* Sn segregated at the Σ5 (310)[001] symmetric tilt grain boundary in fcc Rh, one solute atom per 0.91 nm²: RPBE (remark: the same calculation in r2SCAN missed its lab check) segregation energy from a substitutional site in bulk Rh (negative if bound) (most stable site) -0.53 eV